Within HSEsol, Hf2LaKO6 (Fm-3m) is found to have a calculated lowest direct bandgap of 4.549 eV. SnSiO4 (P21) (at 5 GPa) was studied in GLLB-SC, where its calculated lowest direct bandgap equals 5.157 eV.